Simulation summary

When cesium scandium carbide (CsSc22C17) (P-1, no. 2) is calculated with r²SCAN, the volume is 15.7 Å³ per atom.
When cobalt tungsten nitride (CoWN2) (P6_3/mmc, no. 194) is calculated with r²SCAN, the largest atomic moment is 2.27 μB, the magnetisation is 0.00 T, the size of the spin polarisation at Fermi level is 0.00 % and the lead of parallel spins over the best other order is -71 meV per magnetic atom.
We ran r2SCAN+rVV10 on BaSb2Te4 (Cmcm, no. 63) and found that its net magnetic moment is 0.00 μB per atom.
When the (0001) surface of NaNb9C6S6 (P-31m) is calculated with r²SCAN, the surface energy is 0.29 J/m².
When BCuMg12S14 (P1, no. 1) is calculated with r2SCANh, the volume is 21.3 Å³ per atom.
We ran r²SCAN on the Co-Pd-Pt compound Co2Pd2Pt (I4/mmm, no. 139) (transition: Curie) and found that its energy of disordered spins above the order is 131 meV per spin, its share of their size that disordered spins keep is 98 % and its change of pressure as the spins disorder is 2.8 GPa.
When the (150) facet of cesium silver zirconium sulfide (CsAgZrS3) (Cmcm, no. 63) is calculated with r2SCAN+rVV10, the surface energy is 0.48 J/m².
We ran r²SCAN on spinel CdCr2O4 (Fd-3m) and found that its largest atomic moment is 2.45 μB, its magnetisation is 0.00 T and its lead of parallel spins over the best other order is -2 meV per magnetic atom.
We ran the study of a defect (r2SCAN+rVV10, against HSE06's band edges, with one trapped carrier's self-interaction removed) on Al substituting for Si (AlSi) in Mg2P4SiSn (Pc, no. 7) and found that its defect's formation energy in mid-gap, under the growth that favours it is 0.49 eV.
When MgAl2TeSe3 (Cm) is calculated with HSE06, the calculated band gap is 2.38 eV.
We ran r2SCAN+U on AsCuMnO4 (Cmcm, no. 63) and found that its net magnetic moment is 0.00 μB per atom.
When potassium nickel titanium oxide (K2Ni2Ti2O7) (P-31m, no. 162) is calculated with r2SCAN+U, the bulk modulus is 110 GPa.